| Compound | Space group | Case | observed | Method | Remark | Result |
|---|---|---|---|---|---|---|
| CdZnCl$_{4}$ | No. 10 | - | - | PBE+D3(BJ) | doubtful | m$_{h}$* (harmonic average over directions) 1.302 m_0 |
| Bi$_{2}$InSbS$_{2}$Te$_{4}$ | - | isolated sheet | - | DFT (LDA) | doubtful | IP 5.3 eV |
| Ba$_{7}$Ga$_{4}$As$_{9}$ | No. 59 | neutral barium self-interstitial, supercell size: 40 atoms, reference: pure elements | - | PET-OMAD-S (machine-learned potential) | - | defect formation enthalpy ΔH$_{f}$ 0.8 eV |
| alpha-MoCl$_{3}$ | - | isolated sheet, 1 ML | - | DFT (LDA) | doubtful | IP 5.3 eV |
| VCr$_{2}$O$_{6}$ | No. 136 | niobium atom occupying a vanadium lattice site, 1/4 substitution | - | DFT (PBEsol) | - | lattice parameter a 4.482 Å; lattice parameter c 8.630 Å; mean dopant–neighbour distance over the 6 closest atoms 1.962 Å; relative variation of the volume per atom 1.943 % |
| SnSiO4 | Cmmm | under +2% of biaxial strain in the (001) plane ({001} on the underlying tetragonal axes) | - | DFT (PBEsol) | - | calculated largest gap near E$_{F}$ 1.772 eV; calculated E$_{LUMO}$ − E$_{HOMO}$ 1.772 eV |
| Li3TlTe2Se | P4/mmm | - | - | PET-MAD-S 1.6 (machine-learned potential) | - | Debye temperature from elastic constants 194.8 K |
| InAl2Sb3 | Imm2 | (010) surface, 13.5 Å film | - | PET-OMAD-S (machine-learned potential) | - | surface formation energy 0.6 J m-2 |
| rock salt BaSe (110) surface | No. 225 | thickness t = 6.9 Å | BaSe (cubic, Fm-3m): electron affinity 0.95 eV (298 K) | DFT (PBEsol) | - | CBM depth below vacuum 2.5 eV |
| TiGeO$_{4}$ (010) surface | No. 65 | thickness t = 12.9 Å | - | DFT (PBEsol) | - | surface formation energy 0.9 J m-2 |
| RbAgHfTe$_{3}$ (010) surface | No. 11 | thickness t = 8.3 Å | - | PET-OMat-S (machine-learned potential) | - | surface formation energy 0.2 J m-2 |
| La$_{2}$Ni$_{2}$In (100) surface | No. 127 | thickness t = 7.5 Å | - | DFT (r2SCAN) | - | near-Fermi-level density of states (DOS, window half-width ≈ 0.2 eV) 0.689 states/eV per atom |